We ran rev-vdW-DF2 on CH2C(CH)CH2 surface species on a Ni2Al3(10-11) slab with aluminum termination and found that its minimum bond length from adsorbed-species carbon to surface aluminum is 2.04 Å, its max. C-H bond length (adsorbate) is 1.10 Å and its longest C–C bond in the adsorbed species is 1.49 Å.
When dissociation of adsorbed Ru(dmbd)(CO)3 into adsorbed Ru(CH3C(CH)C(CH2)CH3)(CO)3 and adsorbed H on Ru(0001) carrying 3.8 preadsorbed NH per nm² (1.59 nm² cell, dmbd: 2,3-dimethylbutadiene) is calculated with harmonic transition-state theory on rev-vdW-DF2 (remark: this method missed its lab check on clean surfaces' barriers; a ligand is bound by another atom than usual; DFT didn't follow the whole path; may be too fast, as any rise to the separated fragments isn't counted), the log10(kf/s⁻¹) at 200 °C is 9.6, the log10(kf/s⁻¹) at 300 °C is 10.3 and the log10(kf/s⁻¹) at 400 °C is 10.9.
When the band of the symmetric N-C stretch of CH3 bonded to N (3 modes per cell) at the reacting site before the step O-Mo(NMe2)3* → O-MoH(NMe2)2* + MeN=CH2 (earlier: Mo(NMe2)4 binds at O-H and loses NMe2 as HNMe2) on α-cristobalite SiO2(101) with 4.9 single silanols per nm² (1.6 nm² cell) is calculated with r2SCAN+rVV10 (remark: such values missed their lab check in r2SCAN+rVV10), the intensity-weighted average harmonic wavenumber is 943 cm⁻¹ and the harmonic vibrational frequency upon H-to-D isotopic substitution is 818 cm⁻¹.
When a Ga_C center in molybdenum monocarbide [No. 187] (Δμi ≤ 0 and vacancy E_f ≥ 0 as the only bounds on the rich limits, no limits from other compounds) is calculated with PBEsol on r2SCAN geometries (remark: not checked against measurements), the dissolution energy of Ga from bulk Ga (Mo-rich) is 4.40 eV and the dissolution energy of Ga from bulk Ga (C-rich) is 4.85 eV.
When the band of the umbrella of CH3 bonded to Pt (the higher in wavenumber of 2 such; one mode per cell) at the reacting site after the step Pt(MeCp)Me3 → C9H15Pt* + H* (Pt(MeCp)Me3 dissociates at a C-H bond of the ring's methyl) on Ir(111), with a quarter layer of O in fcc hollows (2×2) (cell area 1.0 nm²) is calculated with r2SCAN+rVV10 (remark: not checked against measurements; the product may have lower forms), the out-of-plane IR intensity per cell is 33 km/mol.
When Zr(OSiH3)2(OH)–OSiH3 in an aqueous environment (prior to attack on the bond marked by the dash) is calculated with B3LYP-D4/C-PCM, the Zr–O distance to the leaving group is 1.971 Å.
When the gas-phase dissociation MgCp(NHtBu)⁺ → MgCp + NHtBu⁺ (rearranged) is calculated with ωB97M-V//ωB97X-D3(BJ) (remark: not checked against measurements), the 0 K dissociation energy is 1.12 eV.
We ran B3LYP-D4/C-PCM on the second transition state in the aqueous cleavage of the Si-Si bond of SiH(OSiH3)(SiH3)-SiH3 (a cluster model of silicon's native oxide) by OH⁻ with N(CH3)4⁺ (3 further explicit waters, etchant at 1 mol/L, its parts already together, associative path; at this point: Si-Si breaks) and found that its Si–Si distance to the leaving group is 3.468 Å and its abs(ν_imag) is 49 cm⁻¹.
When a Ga atom (bonded to 4 O; to 5 O without the defect; 2.32 Å from the defect) at an O vacancy (charge +2; the missing O was bonded to 2 In, 1 Ga and 1 Zn; nearest metals Zn at 2.3 Å, Ga at 2.3 Å, In at 2.4 Å, In at 2.4 Å and Zn at 3.7 Å) in a-InGaZnO4 obtained at a quenching rate of 3 K ps⁻¹ is calculated with DFT (r2SCAN) (remark: not checked against measurements; a learned potential made the glass; without the cell's charged background, about 0.2 eV higher per unit of positive charge; with the core hole its sign may differ), the Ga 1s XPS binding energy shift (initial-state approximation) referenced to the mean of all Ga sites in the defect-free film is 0.14 eV and the initial-state Ga 1s core-level shift (CLS) from the same atom's binding energy in the pristine structure is 0.25 eV.
When gaseous Nb(CH3)4F is calculated with ωB97X-D3(BJ), the dipole moment is 0.61 D.
We ran HSE06 on r2SCAN geometries on an O atom (bonded to 3 Ga; 3.84 Å from the defect) at interstitial H (charge -1; as H on metal; nearest metals Ga at 1.5 Å, Ga at 2.6 Å, Ga at 2.6 Å, Ga at 2.7 Å and Ga at 3.4 Å) in non-crystalline Ga2O3 (remark: such values missed their lab check; a learned potential made the glass; usually not the lowest form at this charge) and found that its C_Q(¹⁷O) is 6.02 MHz.
We ran hybrid DFT (HSE06) on an In_P center in zincblende indium phosphide [No. 216] (charge +1, spin 3/2, about Td symmetry, nucleus: P with 4 In at 2.55 to 2.56 Å, 8.38 Å from the atom with the most spin, mean of 12 alike) (remark: the isotropic part lacks core polarization) and found that its ³¹P principal hyperfine coupling constant (smallest in magnitude) is 4.87 MHz, its ³¹P hyperfine parameter Ayy (principal value of intermediate magnitude) is 4.92 MHz and its ³¹P HFC Azz (principal value of largest magnitude) is 10.0 MHz.
When the product complex of the gas-phase ligand exchange GeH4 + Al(N(CH3)2)3 → GeH3N(CH3)2 + AlH(N(CH3)2)2 (singlet) is calculated with ωB97X-D3(BJ), the Ge-H bond length (bond that breaks during the reaction) is 3.54 Å, the Ge-H MBO (bond broken on reaction) is 0.00, the Al-N bond length (bond that breaks during the reaction) is 2.03 Å, the Al-N MBO (bond broken on reaction) is 0.52, the Ge–N separation for the bond created by the reaction is 1.92 Å and the Ge-N Mayer bond order (bond formed by the reaction) is 0.79.
When a free-standing (101) nanofilm (thickness 1.88 nm) of Os2Al3 [No. 139] ([010] transport at 300 K, 31-atomic-layer slab with two Al-terminated surfaces, each cleaved 0.59 Å above the underlying Al layer) is calculated with PBEsol + non-self-consistent spin-orbit coupling on rescaled r2SCAN geometries (remark: not checked against measurements; functionals differ widely on its moments; run without spin, though it may be magnetic), the ballistic-limit G/W (chemical potential shift Δμ = -0.2 eV) is 14.8 G₀/nm, the ballistic-limit G/W (chemical potential shift Δμ = -0.1 eV) is 12.7 G₀/nm, the ballistic-limit G/W (chemical potential shift Δμ = +0.1 eV) is 11.6 G₀/nm and the ballistic-limit G/W (chemical potential shift Δμ = +0.2 eV) is 9.25 G₀/nm.
We ran PBEsol on r2SCAN geometries on substitutional Zn on the Ta site in amorphous Ta39Al14N47 (averaged over sites) (remark: not checked against measurements; a learned potential made the glass; only 2 sites gave a value; sites were chosen for an easy hop of the host's atom) and found that its impurity–vacancy binding energy with a neighboring V_Ta (positive values mean attraction) is 0.05 eV, its vacancy exchange barrier with a neighboring Ta vacancy is 0.31 eV and its vacancy-hop activation energy relative to Ta self-diffusion (migration barrier difference minus binding energy) is -1.73 eV.
When rutile GeO2 (P42/mnm) doped with Ce on 2.08% of the Ge sites (7.5×10²⁰ cm⁻³) (periodic charge-neutral dopants, lattice of the undoped crystal from r2SCAN, site point group mmm, no spin-orbit coupling) is calculated with LAK on r2SCAN geometries (remark: not checked against measurements; another form is close in energy, and other methods may prefer it), the doping-induced valence band edge shift (aligned at the host cores) is 0.008 eV, the Bloch character retained by the valence band edge is 97 %, the projection of the VBM state onto Ce is 0.0 %, the doping-induced conduction band edge shift (aligned at the host cores) is 0.138 eV, the retained spectral weight at the conduction band minimum (CBM) is 94 % and the atom-projected weight of Ce at the conduction band edge EC is 0.1 %.
We ran r2SCAN+rVV10 on S dopant at the coincidence-site-lattice interface between Ru(0001) and two stacked graphene sheets (Ru-site substitution (most open site), one solute atom every 0.82 nm², 13:16 lattice match of surface cells, rotated 13.9°, graphene under -1% and -1% strain) (remark: not checked against measurements; an idealized interface, with no sites tried inside the graphene) and found that its dopant or impurity segregation energy, bulk Ru substitutional site as zero (negative if trapped) is -2.63 eV.
We ran r2SCAN+rVV10 on rock salt Al0.67Sc0.33N with As on 2.08% of the anion sites (cell and ions relaxed to zero stress, single Al32Sc16N47As SQS cell) (remark: the same calculation in HSE06 missed its lab check) and found that its theoretical E_gap (counting any defect levels) is 1.56 eV.
When the B_Si-Si_N complex in beta-silicon nitride (N site in a shell of 3 Si, mean radius 1.73 Å, charge states +1 and 0 with net moments of 1 μB and 0 μB respectively) is calculated with hybrid DFT (HSE06) (remark: the same atoms are lower as another defect; such values missed their lab check), the full width at half maximum of the emission band at 0 K for electron capture at charge +1 is 0.71 eV.
When the reaction AlH3(N(CH3)3)* → AlH2(N(CH3)3)* + H* on Al/Rh-terminated RhAl(110) precovered with 15.8 Al per nm² (surface cell area 1.01 nm²) is calculated with harmonic transition-state theory on optB88-vdW//rev-vdW-DF2 (remark: the same calculation in rev-vdW-DF2 missed its lab check on clean surfaces' barriers; the surface itself rearranges; an adsorbed state may be short-lived; the barrier may be too high, as the path starts above the reactants' lowest state; may be too fast, as any rise to the separated fragments isn't counted), the log10(kf/s⁻¹) at 200 °C is 6.7, the log10(kf/s⁻¹) at 300 °C is 7.7 and the log10(kf/s⁻¹) at 400 °C is 8.5.
When Cd on In's site in zinc-blende InAs [F-43m] (charge -1, no free-carrier scattering, 1e20 defects/cm³) is calculated with HSE06 (partly with r2SCAN force constants) + T-matrix and Boltzmann transport (remark: the same calculation in r2SCAN missed its lab check on dopants that give free carriers; the defect's scattering is probably a little low), the mean phonon scattering rate at 0.5 THz due solely to defect-induced IFC changes is 0.014 ns⁻¹, the mean phonon scattering rate at 1 THz due solely to defect-induced IFC changes is 0.54 ns⁻¹, the mean phonon scattering rate at 1.5 THz due solely to defect-induced IFC changes is 23 ns⁻¹ and the mean phonon scattering rate at 2 THz due solely to defect-induced IFC changes is 17 ns⁻¹.
We ran r2SCAN on HSE06 geometries on the Ca_Al-F_O complex in α-alumina [No. 167] (charge +2, spin 1, about C1 symmetry, nucleus: O with 4 Al at 1.88 to 2.13 Å and 1 O at 2.14 Å, 7.11 Å from the atom with the most spin) and found that its eQV_zz/h at the ¹⁷O nucleus is -7.26 MHz and its Voronoi spin population of the atom is 0.432 electrons.
We ran r2SCAN on HSE06 geometries on the Sc_Si-Si_C complex in 4H-silicon carbide [No. 186] (4H polytype, charge 0, spin 1/2, on the quasi-cubic site of C and the quasi-cubic site of Si, about C3v symmetry, nucleus: Si with 4 C at 1.88 to 1.96 Å, 6.77 Å from the atom with the most spin) and found that its Voronoi spin population of the atom is 0.007 electrons.
We ran HSE06 on r2SCAN geometries on GaN (P63mc) at a doping level of 1.2×10²¹ cm⁻³ (2.78% substitution of N by Sn) (periodic charge-neutral doping, pristine r2SCAN lattice constants, SOC not included) (remark: not checked against measurements) and found that its impurity scattering potential for holes (rms matrix element times cell volume) at q = 0.61 Å⁻¹ and 0.17 eV from the valence band edge is 62 eV Å³.
We ran rev-vdW-DF2 on solid C3H6AsN (SMILES C[As](C)C#N) (molecular crystal, space group P-1, 2 formula units per primitive cell) (remark: this method missed its lab check on differences between like compounds; melting and decomposition are ignored; the crystal's vibrations may need more k-points; this functional's sublimation energies depend on the pseudopotentials) and found that its log10 vapour pressure (Pa) at -25 °C is -0.1, its log10 vapour pressure (Pa) at 25 °C is 2.4, its log10 vapour pressure (Pa) at 75 °C is 4.1 and its sublimation temperature T_sub at a vapour pressure of 1 mmHg is 292 K.
When SiHCl3(ads) → SiCl3(ads) + H(ads) on Si-terminated IrSi(011), axes b < a < c, at an Ir precoverage of 19.1 nm⁻² (surface cell area 1.57 nm²) is calculated with harmonic transition-state theory on r2SCAN+rVV10//rev-vdW-DF2 (remark: the same calculation in rev-vdW-DF2 missed its lab check on clean surfaces' barriers; the surface itself rearranges; it may split as it lands; may be too fast, as any rise to the separated fragments isn't counted; further bonds break past the saddle), the log10(kf/s⁻¹) at 200 °C is 9.5, the log10(kf/s⁻¹) at 300 °C is 10.0 and the log10(kf/s⁻¹) at 400 °C is 10.4.
When the Zr(OH)3-OZr(OH)3 cluster model of ZrO2 in the second intermediate state of zirconium–oxygen bond scission by HF2⁻ in water (6 further explicit waters, etchant at 1 mol/L, a path on which the metal first binds the new group; at this point: with the bond whole and a new group other than water on the metal) is calculated with ωB97M-V/SMD//B3LYP-D4, the Wiberg index of the scissile Zr–O bond to the leaving group is 0.42, the IAO-derived charge of the zirconium center is 1.77 e and the intrinsic atomic orbital (IAO) charge of the departing oxygen is -0.81 e.
We ran G0W0@ωB97X-D3(BJ)//ωB97X-D3(BJ) on gaseous Mo(Me-amd) (name: (N,N'-dimethylacetamidinato)molybdenum) (remark: not checked against measurements) and found that its IE of occupied level 13, numbered from the top with degenerate levels merged is 11.8 eV, its IE of occupied level 14, numbered from the top with degenerate levels merged is 13.5 eV, its IE of occupied level 15, numbered from the top with degenerate levels merged is 14.0 eV, its IE of occupied level 16, numbered from the top with degenerate levels merged is 14.3 eV, its IE of occupied level 17, numbered from the top with degenerate levels merged is 14.7 eV and its IE of occupied level 18, numbered from the top with degenerate levels merged is 15.6 eV.
We ran DFT (r2SCAN) on a Zn atom (bonded to 4 O and 1 H; to 4 O without the defect; 2.04 Å from the defect) at an O vacancy holding two H (charge 0; as two H on metals; the missing O was bonded to 1 Ga and 3 Zn; nearest metals Zn at 1.6 Å, Ga at 2.0 Å, Zn at 2.2 Å, Zn at 2.3 Å and Ga at 3.3 Å) in amorphous Ga-Zn oxide (Ga:Zn = 1:5) (remark: not checked against measurements; a learned potential made the glass; with the core hole its sign may differ) and found that its Zn 1s XPS binding energy shift (initial-state approximation) referenced to the mean of all Zn sites in the defect-free film is 0.33 eV and its initial-state Zn 1s core-level shift (CLS) from the same atom's binding energy in the pristine structure is 0.07 eV.
When substitutional N on an O site near the amorphous Al2O3/amorphous InGa3Zn2O8 interface (site in the amorphous Al2O3 film, 1.8 Å off interface 1, bonds to 2 aluminum and 1 gallium) is calculated with HISS (remark: one site in one model; includes a wider rearrangement of the stack; not converged with the cell's size; the same calculation in HSE06 missed its lab check), the effective Hubbard correlation energy U of the defect at charge +2 is 0.92 eV.
We ran harmonic transition-state theory on optB88-vdW//rev-vdW-DF2 on dissociation of adsorbed HI into adsorbed H and I on Si-terminated TaSi2(10-12) precovered with 6.5 I per nm² (surface cell area 1.53 nm²) (remark: the same calculation in rev-vdW-DF2 missed its lab check on clean surfaces' barriers; the surface itself rearranges; the barrier may be too high, as the path starts above the reactants' lowest state; the layer rearranges into a higher form than its reference, and a lower one may exist; the search may have missed a lower arrangement of the layer) and found that its log10 kb (s⁻¹ per site, unit coverages) at 300 °C is 5.7.
We ran LAK on r2SCAN geometries on an O atom (bonded to 1 In and 2 Zn; to 2 In and 2 Zn without the defect; 3.91 Å from the defect) at interstitial H (charge -1; as H on metal; nearest metals Zn at 1.7 Å, In at 1.9 Å, Zn at 2.2 Å, Zn at 3.3 Å and In at 3.5 Å) in amorphous mixed oxide of indium, gallium and zinc in the atomic proportions 5:1:6 (remark: such values missed their lab check; a learned potential made the glass; usually not the lowest form at this charge) and found that its C_Q(¹⁷O) is 3.28 MHz.